Crystal; Symmetry; Case; Theory; Result
WAgCu; No. 107; -; DFT (r2SCAN); energy of formation 0.46 eV/atom
W3MoCrN5; No. 156; Zr_W (site 2 of 3), 1 in 12; DFT (PBEsol); density of states within about 0.4 eV of the Fermi level 0.598 states/eV per atom